compound, space group, case, functional, remark, result
A-site-ordered BaLaMn₂O₆, -, NM calculation, GGA-PBEsol, -, DOS within ~0.2 eV of EF 1.150 states/eV per atom
PbSnAs₂ (lead tin arsenide), R3m, lattice parameters set to PbGeAs₂ values, PBE+D3(BJ), -, DOS within ~0.2 eV of EF 0.230 states/eV per atom; Fermi velocity averaged over the Fermi surface 3.934 10⁵ m/s
Au₃Si (gold silicide), Fm3̄m, -, GGA-PBEsol, -, DOS within ~0.2 eV of EF 0.183 states/eV per atom; Fermi velocity averaged over the Fermi surface 11.56 10⁵ m/s
BaTaO₃ (barium tantalum oxide), Pm3̄m, -, WC, -, DOS within ~0.2 eV of EF 0.242 states/eV per atom
A15 Zr₃Au, -, (110)-plane biaxial strain: +2%, RPBE, -, DOS within ~0.2 eV of EF 1.099 states/eV per atom
Pb₂HfRuO₆ (lead hafnium ruthenium oxide), I4mm, -, AM05, -, DOS within ~0.2 eV of EF 0.325 states/eV per atom; spin polarisation of the electronic states near the Fermi level -70.79 %; maximum local spin moment 1.375 μB
CsCl-type AgZn, -, -, SCAN, -, DOS within ~0.2 eV of EF 0.232 states/eV per atom; Fermi velocity averaged over the Fermi surface 15.30 10⁵ m/s
fluorite-type PtAl2, Fm-3m, -, PW91, -, DOS within ~0.2 eV of EF 0.398 states/eV per atom; Fermi velocity averaged over the Fermi surface 9.912 10⁵ m/s
Au-Cu-Sn compound AuCuSn₂, Pnnm, "uniaxially strained by +2% along [010], zero transverse strain", GGA-PBE, -, DOS within ~0.2 eV of EF 0.345 states/eV per atom; strain energy 2.257 meV per atom; longitudinal stress in uniaxial tension (+) or compression (−) 1.798 GPa
MoSeTe, P3m1, -, rev-vdW-DF2, doubtful, DOS within ~0.2 eV of EF 0.308 states/eV per atom
Cr₂AlB₂ MAB phase, -, -, SCAN, -, DOS within ~0.2 eV of EF 0.532 states/eV per atom
CrNbN2, R-3m, at 10 GPa, GGA-PBE, -, DOS within ~0.2 eV of EF 0.488 states/eV per atom; Fermi velocity averaged over the Fermi surface 5.099 10⁵ m/s; spin polarisation of the electronic states near the Fermi level -5.14 %; maximum local spin moment 1.955 μB